At the hybrid DFT (HSE06) level, an added Sb atom (bonded to 1 O at 2.02 Å, 1 Si at 2.56 Å and 1 Ge at 2.58 Å; 0.3 Å into the Si0.75Ge0.25 from the Si0.75Ge0.25/SiO2 interface at the channel's upper face) at a Si dangling bond (backed by one Ge, one O and one Si) with Sb in place of the Si (charge 0; 0.3 Å into the Si0.75Ge0.25 from the Si0.75Ge0.25/SiO2 interface at the channel's upper face) in a stack of HfO2/SiO2 on Si0.75Ge0.25(001) strained to Si (remark: one small model of the interface; the alloy is an ordered stand-in) shows a ground-state IAO charge of Sb of 0.63 e.